Computed values

crystal, symmetry, case, functional, remark, result
"dried a-SiO2 with strained, exposed Si atoms and 1.4 free OH groups per nm²", -, "surface O atom (bonded to Si, and to Ta of the adsorbate; 0.5 Å below the adsorbate-free surface's top heavy atom) beside reacted Ta(NMe2)5 (split into C8H24N4Ta (on O) and C2H6N (on Si)), surface coverage 0.69 nm⁻²", r2SCAN ΔSCF on r2SCAN+rVV10 geometries, "its lab check passed, but had no case like this; one small patch, and a learned potential made the glass; the surface is metastable, as it has a lower form; other products may be lower", "core-level O 1s binding energy (from the vacuum level of the adsorbate-free surface, calibrated to one measured line) 535.94 eV; core-level O 1s binding-energy shift (relative to the substrate's own line) -2.22 eV; initial-state part of the O 1s shift (relative to the substrate's own line) -1.31 eV; final-state (screening) part of the O 1s shift (relative to the substrate's own line) -0.91 eV"
clean Si(100)-p(2×2) with buckled dimers, -, "reaction SiH3Cl → SiH3* + Cl*, 10 Pa gas pressure, 1.18 nm² cell", transition-state theory on optB88-vdW//r2SCAN+rVV10, r2SCAN+rVV10 missed its lab check on sticking probabilities; a lower path may exist; with estimated vibrations, "log10 of the net rate per site in s⁻¹, ignoring competing reactions (150 °C) 3.4; log10 of the net rate per site in s⁻¹, ignoring competing reactions (250 °C) 2.9; log10 of the net rate per site in s⁻¹, ignoring competing reactions (350 °C) 2.6; log10 of the net rate per site in s⁻¹, ignoring competing reactions (450 °C) 2.3"
cleavage of the Si-N bond in Si(NH2)3-NHSiH3 (Si3N4 cluster model) by aqueous HF in the presence of HCl, -, associative route in 1 M pre-associated etchant with 3 extra explicit solvent waters, PBE0-D3(BJ)/SMD//B3LYP-D4, this method missed its lab check, "Gibbs energy of the third intermediate relative to the separated reactants (adduct, 25 °C) -145.5 kJ/mol; Gibbs energy of the fourth transition state relative to the separated reactants (H transfer, 25 °C) -112.8 kJ/mol; Gibbs energy of the fourth intermediate relative to the separated reactants (adduct, 25 °C) -114.3 kJ/mol; Gibbs energy of the fifth transition state relative to the separated reactants (H transfer, 25 °C) -112.8 kJ/mol; Gibbs energy of the fifth intermediate relative to the separated reactants (adduct, 25 °C) -118.5 kJ/mol; Gibbs energy of the sixth transition state relative to the separated reactants (Si-N breaks, 25 °C) -91.1 kJ/mol"
the gas-phase dissociative ionization e⁻ + Se(SMe)2 → Se(SMe)⁺ + SMe + 2 e⁻, -, -, B2GP-PLYP-D3(BJ)//ωB97X-D3(BJ), not checked against measurements, thermochemical threshold energy at 0 K 10.53 eV
the reaction RuF5* + AlH2* → RuF4* + AlH2F* on Ru(0001), -, -, optB88-vdW//rev-vdW-DF2, the same calculation in rev-vdW-DF2 missed its lab check; further bonds break past the saddle, activation barrier from the separately adsorbed reactants 0.08 eV
a-WO3 with 4.1 OH/nm² (W native oxide model), -, "reaction O-H* + Hf(NMe2)4 → O-Hf(NMe2)3* + HNMe2 (Hf(NMe2)4 = tetrakis(dimethylamido)hafnium) at a full inhibitor layer of trimethoxy(propyl)silane (bound by Si(nPr)(OMe)3 + H* → SiC5H13O2* + CH4O; 2.0 per nm²), surface cell area 1.46 nm²", rev-vdW-DF2//r2SCAN+rVV10, not checked against measurements; one patch of a glass that a learned potential made, reaction energy (from the separated reactants to the separated products) -0.37 eV
gas-phase dissociative electron attachment e⁻ + nBuOH → CH3CH2CH2CH2O + H⁻, -, parent molecule: 1-butanol, B2GP-PLYP-D3(BJ)//ωB97X-D3(BJ), not checked against measurements, thermochemical threshold energy at 0 K 3.80 eV
alpha-Al2O3, R-3c, Au on Al's site, HSE, this charge state isn't settled, "distance from the Au atom to its nearest neighbour, O (charge +2) 1.96 Å; displacement of the Au atom from the lattice site (charge +2) 0.09 Å; distance from the Au atom to its nearest neighbour, O (charge +1) 1.97 Å; displacement of the Au atom from the lattice site (charge +1) 0.03 Å; distance from the Au atom to its nearest neighbour, O (charge 0) 2.05 Å; displacement of the Au atom from the lattice site (charge 0) 0.06 Å"
cubic aluminum monophosphide, -, "germanium replacing aluminum, charge state +1, free-carrier scattering neglected, defect concentration 1 × 10²⁰ cm⁻³", HSE06 (partly with r2SCAN force constants) + T-matrix and Boltzmann transport, the same calculation in r2SCAN missed its lab check on dopants that give free carriers; the defect's scattering is probably a little low, lattice thermal conductivity at 300 K (with only the defect's force-constant change) 93.9 W/(m K)
"fluorine-on-oxygen substitutional defect in InGaZnO4 (amorphous, low density, 5.24 g/cm³)", -, O site originally coordinated by two Ga at 1.86 and 1.90 Å and two Zn at 2.03 and 2.27 Å, DD-PBE0, "a learned potential made the glass; not checked against measurements; one site in one model; the ion has left its site, so it's more like an interstitial near a neutral vacancy", transition level below conduction band (+1/-1) 0.10 eV
stepped Mo(321) with one Mo atom at a depth of 0.7 Å replaced by Cl, -, chlorine relaxes away from the ideal site, RPBE on rescaled rev-vdW-DF2 geometries, "the same calculation in rev-vdW-DF2 missed its lab check on pure metals; run without spin, though it may be magnetic; metastable, as the impurity lies lower away from the site", "substitution energy (Cl taken from gaseous HCl minus ½ H2, Mo returned to solid Mo) -0.36 eV; segregation energy (from the like site 4.0 Å deep, negative if this site is favored) -4.72 eV"
P4mm BaTiO3(001) ferroelectric capacitor with RuO2-terminated SrRuO3(001) top and bottom electrodes in short circuit, -, "13 cation planes thick, ending in BaO, cubic perovskite SrRuO3 strained to fit the film, abrupt single-domain model, planes counted from the interface that the polarization points away from", r2SCAN+rVV10, not checked against measurements, density of states at the Fermi level in cation plane 1 0.024 per eV per cation; density of states at the Fermi level in cation plane 2 0.030 per eV per cation; density of states at the Fermi level in cation plane 3 0.00094 per eV per cation; density of states at the Fermi level in cation plane 4 0.0015 per eV per cation; density of states at the Fermi level in cation plane 5 2.3e-05 per eV per cation; density of states at the Fermi level in cation plane 6 5.3e-05 per eV per cation